DFT results

Task: estimate the GFN1-xTB (tight binding) result for B6As5Sb in Cm, No. 8 ((001) in-plane biaxial strain of -2%).
Answer: hole mass (harmonic mean over directions) 0.204 m_e, energy relative to the unstrained cell 11.31 meV/atom and mean in-plane stress, positive in tension -6.893 GPa

Q: What does rev-vdW-DF2 give for SnSbSe in Pnna, No. 52 (constrained to the SnAsSe lattice) (remark: doubtful)?
A: The hole mass (harmonic mean over directions) is 0.241 m_e.

Q: What does r²SCAN give for MgGeO3 in R3, No. 146 (biaxially strained by -3.6% in the (0001) plane, cell otherwise fixed) (remark: doubtful)?
A: The hole mass (harmonic mean over directions) is 2.094 m_e.

Q: What does r²SCAN give for BaLaNS in Pca21?
A: The hole mass (harmonic mean over directions) is 1.855 m_e.

Task: estimate the HSE result for MnNa2RbO4 in I-4, No. 82.
Answer: hole mass (harmonic mean over directions) 3.780 m_e and largest spin moment on one atom 1.784 μB

Q: What does r2SCAN+rVV10 give for triclinic tetrathiafulvalene (C6H4S4)?
A: The hole mass (harmonic mean over directions) is 2.384 m_e.

Q: What does r²SCAN give for Pb5SnS5Se in Pm (remark: doubtful)?
A: The hole mass (harmonic mean over directions) is 0.127 m_e.

Task: estimate the WC result for Cs2H2SSe in P-1, No. 2 (remark: doubtful).
Answer: hole mass (harmonic mean over directions) 0.997 m_e

Q: What does vdW-DF-C09 give for GaBP2 in R3m, No. 160?
A: The hole mass (harmonic mean over directions) is 0.274 m_e.

Q: What does GGA-PBEsol give for NbCsRb2O4 in Aem2, No. 39 (remark: doubtful)?
A: The hole mass (harmonic mean over directions) is 2.951 m_e.

Task: estimate the SOGGA result for CdBH5 in C2/c, No. 15 ((001) in-plane biaxial strain of -1.5%).
Answer: hole mass (harmonic mean over directions) 0.780 m_e, energy relative to the unstrained cell 0.748 meV/atom and mean in-plane stress, positive in tension -0.616 GPa

Q: What does GGA-PBEsol give for LuLi2NaP2 in P-3m1, No. 164?
A: The hole mass (harmonic mean over directions) is 0.288 m_e, the shear modulus (Hill average) is 44.74 GPa, the Young's modulus (Hill average) is 99.14 GPa, the elastic constant C11 is 140.2 GPa and the elastic constant C12 is 24.87 GPa.